{"compound": "NH3* dissociation to NH2* + H* on (CH3)3CN/Mo(110) with 2.9 (CH3)3CN species/nm²", "system": "surface cell area 1.75 nm²", "method": "optB88-vdW//rev-vdW-DF2", "remark": "the same calculation in rev-vdW-DF2 missed its lab check on clean surfaces' barriers; any barrier to entering the layer is left out", "TS energy vs. gas-phase reactant [eV]": -0.13}
{"compound": "the reaction Ru(PhEt)(chd)* → Ru(cyclo[C(CHCH3)CHCHCHCHCH])(chd)* + H* on Ru(0001) precovered with 1.3 PhEt per nm²", "system": "1.59 nm² cell, PhEt: ethylbenzene, chd: 1,3-cyclohexadiene", "method": "RPBE//rev-vdW-DF2", "remark": "any barrier to entering the layer is left out", "TS energy vs. gas-phase reactant [eV]": 2.21}